crystal, space group, theory, result
Ca3TeO6, R3, r2SCAN meta-GGA, Te 5s PDOS per atom integrated over occupied states 0.7; occupied Te 5s band center relative to the valence band maximum -8.50 eV; Te 5p PDOS per atom integrated over occupied states 1.2; occupied Te 5p band center relative to the valence band maximum -4.58 eV; O 2p PDOS per atom integrated over occupied states 5.2; occupied O 2p band center relative to the valence band maximum -1.64 eV
Cr2SnTeO8, Cmmm, r2SCAN+U, Cr 3d PDOS per atom integrated over occupied states 4.0; occupied Cr 3d band center relative to the valence band maximum -2.40 eV; Sn 5s PDOS per atom integrated over occupied states 0.6; occupied Sn 5s band center relative to the valence band maximum -7.61 eV; Sn 5p PDOS per atom integrated over occupied states 0.9; occupied Sn 5p band center relative to the valence band maximum -5.16 eV
Al2O3, P1, r2SCAN meta-GGA, Al 3p PDOS per atom integrated over occupied states 0.7; occupied Al 3p band center relative to the valence band maximum -4.26 eV; O 2p PDOS per atom integrated over occupied states 5.2; occupied O 2p band center relative to the valence band maximum -3.15 eV
Ni3Ga2Te2, R-3m, r2SCAN meta-GGA, Ni 3d PDOS per atom integrated over occupied states 8.9; normalized first moment of the occupied Ni 3d projected density of states about EF -1.83 eV; Ga 4s PDOS per atom integrated over occupied states 1.6; normalized first moment of the occupied Ga 4s projected density of states about EF -5.51 eV; Ga 4p PDOS per atom integrated over occupied states 1.8; Te 5s PDOS per atom integrated over occupied states 1.8
ordered Hf0.25Zr0.75Pd, Pm, r2SCAN meta-GGA, Hf 5d PDOS per atom integrated over occupied states 2.9; normalized first moment of the occupied Hf 5d projected density of states about EF -2.52 eV; Zr 4d PDOS per atom integrated over occupied states 2.9; normalized first moment of the occupied Zr 4d projected density of states about EF -2.34 eV; Pd 4d PDOS per atom integrated over occupied states 9.1; normalized first moment of the occupied Pd 4d projected density of states about EF -4.10 eV
SrMoF5, C2/c, r2SCAN+U, Mo 4d PDOS per atom integrated over occupied states 3.8; occupied Mo 4d band center relative to the valence band maximum -2.56 eV; F 2p PDOS per atom integrated over occupied states 5.7; occupied F 2p band center relative to the valence band maximum -4.27 eV
HfNbIn2, P4/mmm, r2SCAN meta-GGA, Hf 5d PDOS per atom integrated over occupied states 3.1; normalized first moment of the occupied Hf 5d projected density of states about EF -2.02 eV; Nb 4d PDOS per atom integrated over occupied states 4.4; normalized first moment of the occupied Nb 4d projected density of states about EF -1.81 eV; In 5s PDOS per atom integrated over occupied states 1.0; normalized first moment of the occupied In 5s projected density of states about EF -6.59 eV
Ga6Cr4Se15, Cm, r2SCAN meta-GGA, Ga 4s PDOS per atom integrated over occupied states 1.0; occupied Ga 4s band center relative to the valence band maximum -7.70 eV; Ga 4p PDOS per atom integrated over occupied states 1.7; Cr 3d PDOS per atom integrated over occupied states 4.7; occupied Cr 3d band center relative to the valence band maximum -2.28 eV; Se 4p PDOS per atom integrated over occupied states 4.5
Sr3AgO4, P4/mmm, r2SCAN meta-GGA, Ag 4d PDOS per atom integrated over occupied states 9.6; normalized first moment of the occupied Ag 4d projected density of states about EF -3.23 eV; O 2p PDOS per atom integrated over occupied states 5.2; normalized first moment of the occupied O 2p projected density of states about EF -1.75 eV
Gd2CoSn4, Amm2, r2SCAN meta-GGA, Gd 5d PDOS per atom integrated over occupied states 2.3; normalized first moment of the occupied Gd 5d projected density of states about EF -2.27 eV; Gd 4f PDOS per atom integrated over occupied states 7.1; normalized first moment of the occupied Gd 4f projected density of states about EF -5.69 eV; Co 3d PDOS per atom integrated over occupied states 8.0; normalized first moment of the occupied Co 3d projected density of states about EF -1.77 eV
RbSnBrCl2, P2_1/m, r2SCAN+rVV10, Rb 4p PDOS per atom integrated over occupied states 6.0; occupied Rb 4p band center relative to the valence band maximum -9.53 eV; Sn 5s PDOS per atom integrated over occupied states 1.8; occupied Sn 5s band center relative to the valence band maximum -4.67 eV; Sn 5p PDOS per atom integrated over occupied states 1.6; Br 4p PDOS per atom integrated over occupied states 5.5
Sr2Ir2Ga2B, C2/m, r2SCAN meta-GGA, B 2p PDOS per atom integrated over occupied states 2.4; normalized first moment of the occupied B 2p projected density of states about EF -3.29 eV
LiB, P6_3/mmc, r2SCAN meta-GGA, B 2p PDOS per atom integrated over occupied states 2.9; normalized first moment of the occupied B 2p projected density of states about EF -3.90 eV
C16H36Ag2N4O5, C2, r2SCAN+rVV10, Ag 4d PDOS per atom integrated over occupied states 9.8; occupied Ag 4d band center relative to the valence band maximum -2.05 eV; C 2p PDOS per atom integrated over occupied states 2.8; occupied C 2p band center relative to the valence band maximum -5.38 eV; O 2p PDOS per atom integrated over occupied states 4.8; occupied O 2p band center relative to the valence band maximum -3.68 eV
Ta11O2, P1, r2SCAN meta-GGA, Ta 5d PDOS per atom integrated over occupied states 3.9; normalized first moment of the occupied Ta 5d projected density of states about EF -2.05 eV; O 2p PDOS per atom integrated over occupied states 4.8; normalized first moment of the occupied O 2p projected density of states about EF -8.26 eV
LaRh2Al9, P6/mmm, r2SCAN meta-GGA, La 5d PDOS per atom integrated over occupied states 2.0; normalized first moment of the occupied La 5d projected density of states about EF -2.59 eV; La 4f PDOS per atom integrated over occupied states 0.2; normalized first moment of the occupied La 4f projected density of states about EF -1.61 eV; Rh 4d PDOS per atom integrated over occupied states 8.5; normalized first moment of the occupied Rh 4d projected density of states about EF -4.32 eV